First-principles data

Task: estimate the DFT-r2SCAN result for La7B [P2/m, #10] (remark: the magnetic order is undecided).
Answer: magnetization M 0.00 μ_B/atom

Task: estimate the DFT-r2SCAN result for Mo3BN5 [Cm, #8].
Answer: magnetization M 0.03 μ_B/atom

Task: estimate the DFT-r2SCAN result for MgFeIr2 [Fm-3m, #225].
Answer: magnetization M 1.04 μ_B/atom

Task: estimate the r²SCAN+rVV10 result for Au2RuSe3 [P-1].
Answer: magnetization M 0.00 μ_B/atom

Q: What does r²SCAN+U give for Sr2NiIrO6 [P2_1/c, #14]?
A: The magnetization M is 0.00 μ_B/atom.

Q: What does r²SCAN+rVV10 give for NiSnTe3 [Pnma, #62]?
A: The magnetization M is 0.00 μ_B/atom.

Task: estimate the r²SCAN+U result for AlWO4 [C2/m, #12].
Answer: magnetization M 0.00 μ_B/atom

Q: What does r²SCAN+rVV10 give for ZrNb2O7 [P2_1/c, #14]?
A: The magnetization M is 0.00 μ_B/atom.

Task: estimate the r²SCAN+U result for Na2CuCoF7 [C2/c].
Answer: magnetization M 0.00 μ_B/atom

Task: estimate the DFT-r2SCAN result for Li3GeS2 [R-3m, #166].
Answer: magnetization M 0.00 μ_B/atom

Task: estimate the DFT-r2SCAN result for Ti4O3N2 [P4/mmm, #123].
Answer: magnetization M 0.00 μ_B/atom

Task: estimate the DFT-r2SCAN result for VMn3C [P4/mmm].
Answer: magnetization M 0.00 μ_B/atom

Task: estimate the DFT-r2SCAN result for SnGe [P2_1/m, #11].
Answer: magnetization M 0.00 μ_B/atom

Task: estimate the r²SCAN+U result for CuPdO2 [Pmmm, #47].
Answer: magnetization M 0.00 μ_B/atom

Task: estimate the DFT-HSE06 result for V5Re5O24 [C2, #5].
Answer: magnetization M 0.00 μ_B/atom

Task: estimate the r²SCAN+rVV10 result for YBiCoS5 [Cmme, #67] (remark: the magnetic order is undecided).
Answer: magnetization M 0.00 μ_B/atom